First-principles data

According to TASK, V_As near the Al2O3/GaAs(001) interface (Ga-terminated GaAs) (1.7 Å below interface 1 on the GaAs side, top Al2O3/cation-terminated GaAs(001) interface) (remark: one site in one model; the defect moves or rebonds away from this site; includes a wider rearrangement of the stack; a lower state of another sort isn't counted; the same calculation in HSE06 missed its lab check) has an energy of the +1/-1 transition level relative to the valence-band edge of GaAs of 0.80 eV. According to hybrid DFT (HSE06), an interface-adjacent H interstitial at the coherent Al0.25Ga0.75As/GaAs(001) heterointerface (2.8 Å into the Al0.25Ga0.75As from interface 1, bonded to 1 As + 1 Ga at charge +1, bonded to 1 Al at charge -1) (remark: one site in one model; a metastable level; its depth differs with its charge; this method missed its lab check) has an energy of the +1/0 transition level relative to the valence-band edge of GaAs of 1.21 eV, a thermodynamic transition level (+1/0), energy below the conduction band edge of GaAs of 0.04 eV, an energy of the +1/0 transition level relative to the valence-band edge of Al0.25Ga0.75As of 1.35 eV and a thermodynamic transition level (+1/0), energy below the conduction band edge of Al0.25Ga0.75As of 0.23 eV. According to hybrid DFT (HSE06), a vacant As site close to the coherent, pseudomorphic In0.5Ga0.5P/GaAs(001) interface (GaAs side of interface 1, depth 2.1 Å, 4 Ga first neighbours) (remark: one site in one model; this method missed its lab check) has an energy of the +1/-1 transition level relative to the valence-band edge of GaAs of 0.73 eV, a thermodynamic transition level (+1/-1), energy below the conduction band edge of GaAs of 0.52 eV, an energy of the +1/-1 transition level relative to the valence-band edge of In0.5Ga0.5P of 1.08 eV and a thermodynamic transition level (+1/-1), energy below the conduction band edge of In0.5Ga0.5P of 0.68 eV. At the TASK level, interstitial H near the HfO2/Ga-terminated GaAs(001) interface (0.7 Å into the amorphous HfO2 from interface 2, the lower cation-terminated (001) face of GaAs against HfO2, bonded to 1 O at charge +1, bonded to 1 O at charge -1) (remark: one site in one model; a metastable level in HSE06; the H stays a proton, with its electrons on the stack's own atoms; the same calculation in HSE06 missed its lab check) shows an energy of the 0/-1 transition level relative to the valence-band edge of GaAs of 0.93 eV.